First-principles data

formula	symmetry	functional	remark	result
Ca2ScHfBi4	P2/m	r2SCAN+rVV10	metallic, and in good metals electrons carry most of the heat	ratio of bulk modulus to shear modulus 2.05; speed of sound (longitudinal) 3.28 km s⁻¹; transverse speed of sound 1.78 km s⁻¹; mean sound speed 1.99 km s⁻¹; Debye temperature θ<sub>D</sub> 191 K; minimum lattice thermal conductivity κ<sub>min</sub> 0.40 W/mK
K<sub>4</sub>La<sub>3</sub>BiO<sub>8</sub>	R-3m, rhombohedral	r2SCAN	-	effective hole mass parallel to the ab plane 1.4 m0; hole mass parallel to the c-axis 17 m0